r2SCAN gives Ba2TcO3 (Immm) a cell volume per atom of 17.9 A^3/atom.
r2SCAN predicts that CuGa3O5 (P63/mmc) has a cell volume per atom of 10.7 A^3/atom.
r2SCAN gives BaMg2Sn (P4/nmm) a cell volume per atom of 31.5 A^3/atom.
r2SCAN gives Ca3IrO5 (Pnma) a cell volume per atom of 13.3 A^3/atom.
r2SCAN gives Y5C3P (P63/mmc) a cell volume per atom of 22.1 A^3/atom.
r2SCAN gives Pt3RhO5 (Pnma) a cell volume per atom of 11.5 A^3/atom.
r2SCAN+rVV10 predicts that MoSe3 (P21) has a cell volume per atom of 24.1 A^3/atom.
r2SCAN predicts that TiTaN3 (P63/mmc) has a cell volume per atom of 13.6 A^3/atom.